First-principles data

Formula & Space group & Functional & Result \\
\hline
LiNbSeS & Pnma & r2SCAN+rVV10 & G 59 GPa; Young's modulus 142 GPa \\
Mn$_{6}$Ge (manganese germanide) & P2$_{1}$/m & DFT-r2SCAN & enthalpy of formation -0.1 eV atom⁻¹ \\
C3 Li1 Te2 Y1 & P2$_{1}$/m & r2SCAN+rVV10 & volume per atom 20 Å3/atom \\
F10 K12 Si1 Te3 & Cmmm & DFT-HSE06 & calculated minimum direct band gap 3.42 eV; calculated E$_{gap}$ with SO coupling 3.21 eV; density 2.84 g/cm³; E$_{hull}$ (compound itself excluded from the hull) 10 meV/atom \\